Task: estimate the HSE06 result for tetragonal CaMnAl6 (P4/mmm, no. 123) (remark: doubtful).
Answer: formation energy -0.09 eV/atom

Task: estimate the PBEsol result for hexagonal Hf3RhNi2Al3 (P-62m, no. 189).
Answer: formation energy -0.69 eV/atom

Task: estimate the r²SCAN+SOC result for monoclinic ZrNb2Si3Ge3 (C2, no. 5).
Answer: formation energy -0.44 eV/atom

Q: What does PET-OMAD-S (machine-learned potential) give for tetragonal AgCuZnGeTe4 (I-4, no. 82)?
A: The formation energy is -0.11 eV/atom.

Task: estimate the SCAN result for Nb6CoRh (Pm-3) (remark: doubtful: it includes the strain energy of another functional's geometry).
Answer: formation energy -0.17 eV/atom

Q: What does r²SCAN-L give for tetragonal InAu2Sb (P4/mmm, no. 123)?
A: The formation energy is -0.11 eV/atom.

Task: estimate the PBEsol result for orthorhombic TiGe2SiO8 (Cmmm, no. 65).
Answer: formation energy -2.32 eV/atom

Q: What does AM05 give for trigonal Nb3CrAl2C2 (P3m1, no. 156) (remark: doubtful: it includes the strain energy of another functional's geometry)?
A: The formation energy is -0.46 eV/atom.

Q: What does vdW-DF give for In4AlAsSb4 (R3m) (remark: doubtful: it includes the strain energy of another functional's geometry)?
A: The formation energy is -0.15 eV/atom.

Task: estimate the RPA@PBEsol result for rhombohedral TaNbPtCo3 (R3m, no. 160) (remark: doubtful: it includes the strain energy of another functional's geometry).
Answer: formation energy -0.23 eV/atom

Q: What does mBEEF give for cubic ScWF6 (Fm-3m, no. 225)?
A: The formation energy is -2.91 eV/atom.

Task: estimate the vdW-DF-C09 result for chalcopyrite lithium indium diselenide (remark: doubtful: it includes the strain energy of another functional's geometry).
Answer: formation energy -0.87 eV/atom